PdPt4Au4 (I4/mmm) by r²SCAN -> interband ε2 at 3 eV 10, interband ε2 at 5 eV 4.9
CaZn2GaSi (I-4m2) by r²SCAN -> interband ε2 at 3 eV 23, interband ε2 at 5 eV 6.4
Ba2AuIn3Sn4 (P-4m2) by r²SCAN -> interband ε2 at 3 eV 16, interband ε2 at 5 eV 4.9
Ti6NbZn (No. 123) by r²SCAN -> interband ε2 at 0.5 eV 81, interband ε2 at 0.75 eV 62, interband ε2 at 1 eV 48, interband ε2 at 1.25 eV 33, interband ε2 at 1.5 eV 29, interband ε2 at 2 eV 17
LaPd5Ge2 (No. 71) by r²SCAN -> interband ε2 at 3 eV 10, interband ε2 at 5 eV 6.3
Ni3Sn-type UPt3 by r²SCAN -> interband ε2 at 3 eV 19, interband ε2 at 5 eV 16
LaMg2Pd4Zn (No. 166) by r²SCAN -> interband ε2 at 3 eV 9.0, interband ε2 at 5 eV 4.7
Zn4Ga (No. 166) by r²SCAN -> interband ε2 at 0.5 eV 115, interband ε2 at 0.75 eV 53, interband ε2 at 1 eV 19, interband ε2 at 1.25 eV 15, interband ε2 at 1.5 eV 22, interband ε2 at 2 eV 14
SrCu9Si2 (I41/amd) by r²SCAN -> interband ε2 at 3 eV 10, interband ε2 at 5 eV 5.8
Sr3Cu4Au2 (No. 12) by r²SCAN -> interband ε2 at 3 eV 8.0, interband ε2 at 5 eV 3.2
ScIn (No. 123) by r²SCAN -> interband ε2 at 0.5 eV 36, interband ε2 at 0.75 eV 26, interband ε2 at 1 eV 27, interband ε2 at 1.25 eV 14, interband ε2 at 1.5 eV 16, interband ε2 at 2 eV 16
Ta2RuPt6 (No. 12) by r²SCAN -> interband ε2 at 3 eV 27, interband ε2 at 5 eV 11
Mo6SbS8 (R-3) by r²SCAN -> interband ε2 at 3 eV 17, interband ε2 at 5 eV 11
ScHf3Ru4 (Pmmm) by r²SCAN -> interband ε2 at 3 eV 16, interband ε2 at 5 eV 15
Hf6MnFe5 (Immm) by r²SCAN -> interband ε2 at 3 eV 24, interband ε2 at 5 eV 11
Ti2IrCu (No. 225) by r²SCAN -> interband ε2 at 0.5 eV 85, interband ε2 at 0.75 eV 40, interband ε2 at 1 eV 43, interband ε2 at 1.25 eV 44, interband ε2 at 1.5 eV 22, interband ε2 at 2 eV 9.7